First-principles data

We ran DFT-r2SCAN on BaRh2Ge2 (I4/mmm) and found that its net magnetic moment is 0.0 μB per atom. When orthorhombic ZnPt3O7 (Pnma) is calculated with r2SCAN+U, the net magnetic moment is 0.0 μB per atom. When cubic (SF3)(BF4) (I23) is calculated with r2SCAN+rVV10, the net magnetic moment is 0.0 μB per atom. When hexagonal Sc3Re2Ge3 (P63/mcm) is calculated with DFT-r2SCAN, the net magnetic moment is 0.0 μB per atom. We ran DFT-HSE06 on zircon-type ScPO4 and found that its net magnetic moment is 0.0 μB per atom. When orthorhombic CuSbTe2 (Cmc21) is calculated with r2SCAN+rVV10, the net magnetic moment is 0.0 μB per atom. We ran DFT-r2SCAN on CuBSe2 (Pna21) and found that its net magnetic moment is 0.0 μB per atom. When orthorhombic HfTi2N (Cmmm) is calculated with DFT-r2SCAN, the net magnetic moment is 0.0 μB per atom. We ran r2SCAN+rVV10 on Lu4Bi3Te (Pm-3m) and found that its net magnetic moment is 0.0 μB per atom. When rhombohedral Pd3S (R32) is calculated with DFT-r2SCAN, the net magnetic moment is 0.0 μB per atom. When orthorhombic MnGeO4 (Cmmm) is calculated with DFT-HSE06, the net magnetic moment is 0.0 μB per atom. When orthorhombic SrMn2OTe2 (Pmmn) is calculated with r2SCAN+rVV10, the net magnetic moment is 0.0 μB per atom.